First-principles data

an O vacancy holding one H in amorphous SnO2, mean over sites by HSE06 + transition-state theory with r2SCAN prefactors (remark: a learned potential made the glass; not checked against measurements; in r2SCAN it would probably ionise first at some sites; leaves out hops that are too fast for the theory, which lowers the mean) → common logarithm of the jump frequency in s⁻¹, lowest-barrier step from H on a metal to a hydroxyl group, charge +1, 100 °C 1.7, common logarithm of the jump frequency in s⁻¹, lowest-barrier step from H on a metal to a hydroxyl group, charge +1, 250 °C 5.0, common logarithm of the jump frequency in s⁻¹, lowest-barrier step from H on a metal to a hydroxyl group, charge +1, 400 °C 6.9
O vacancy in amorphous In2O3 (in cells of 150 atoms), mean across sites by r2SCAN + transition-state theory (remark: a learned potential made the glass; not checked against measurements; leaves out hops that are too fast for the theory, which lowers the mean) → order of magnitude (log10) of the per-second rate of the vacancy's lowest-barrier move at 100 °C, charge state +2 3.9, order of magnitude (log10) of the per-second rate of the vacancy's lowest-barrier move at 250 °C, charge state +2 6.4, order of magnitude (log10) of the per-second rate of the vacancy's lowest-barrier move at 400 °C, charge state +2 7.9
single F-for-O substitution in an amorphous InGaZnO4 model obtained by cooling at 270 K ps⁻¹, mean across sites by HSE06 (relaxed in HSE06) + transition-state theory with r2SCAN prefactors (remark: a learned potential made the glass; not checked against measurements; a lower hop is often missed; one hop doesn't show how mobile it is; leaves out hops that are too fast for the theory, which lowers the mean) → log10 of the F hopping rate in s⁻¹ over the lowest barrier, charge state +1, at 100 °C -5.6, log10 of the F hopping rate in s⁻¹ over the lowest barrier, charge state +1, at 250 °C -0.2, log10 of the F hopping rate in s⁻¹ over the lowest barrier, charge state +1, at 400 °C 2.8
H_i defect in amorphous In-Ti oxide, cation ratio In:Ti = 5:1, mean across sites by r2SCAN + transition-state theory (remark: a learned potential made the glass; not checked against measurements; in r2SCAN it would probably ionise first at some sites) → base-10 logarithm of the transition-state-theory rate (per second) of the lowest-barrier H hop between metal neighbors, q = -1, 100 °C 3.9, base-10 logarithm of the transition-state-theory rate (per second) of the lowest-barrier H hop between metal neighbors, q = -1, 250 °C 6.5, base-10 logarithm of the transition-state-theory rate (per second) of the lowest-barrier H hop between metal neighbors, q = -1, 400 °C 8.0